DFT results

Crystal, Space group, Case, Functional, Remark, E_vac − E_VBM [eV]
PtSbAs (0 0 1) surface, P213, 6.2 Å thick film, revTPSS, -, 4.9
ZrS2Br2, P-1, "two-dimensional structure, 2 ML", rev-vdW-DF2, -, 6.3
Ga2AlP3 (0 1 0) surface, Cc, 17.3 Å thick film, DFT-LDA, -, 5.5
laurionite-type SrHOI (1 1 0) surface, -, 9.2 Å thick film, r2SCAN meta-GGA, -, 6.0
SrBi2O6 (11-20) surface, P-31m, 8.4 Å thick film, HSE06@PBE, -, 8.2
GaBNP (11-20) surface, P3m1, 6.4 Å thick film, r²SCAN+D4, -, 5.5
In2Al3Sb5, I-4m2, "(100) surface, 4.5 Å film", r2SCAN meta-GGA, -, 5.1
ordered Sn0.2Ge0.4Si0.4 (1 0 0) surface, C2/m, 10.1-Å-thick slab passivated with hydrogen, HSE03, -, 4.8
NaAcTe2, R-3m, "(11-20) surface, 9.4 Å film", r2SCAN meta-GGA, -, 4.6
ordered InTe0.5Se0.5, P-3m1, "two-dimensional structure, thickness 1 layer", rMS-RPBEl, doubtful, 5.3
copper(II) tantalate (CuTa2O6), P-1, "(1 0 0) surface, 10.9 Å thick film", r²SCAN+rVV10, not the ground state, 6.3
Sr2NiO3Cl, -, "(100) slab, around 8 Å in thickness", r2SCAN meta-GGA, -, 5.0
CuPS (0 1 0) surface, Pnma, 7.1 Å thick film, DFT (PBEsol), -, 5.2
InAl2NAs2 (0 1 0) surface, Cm, 3.7 Å thick film, HSE06 hybrid DFT, -, 6.1
ordered In0.8Ga0.2As0.2Sb0.8 (0 1 0) surface, Imm2, 9.0 Å thick film, r2SCAN meta-GGA, -, 4.7
hafnium molybdate (HfMo2O8), P-3m1, "two-dimensional structure, thickness 1 layer", MS0, -, 9.1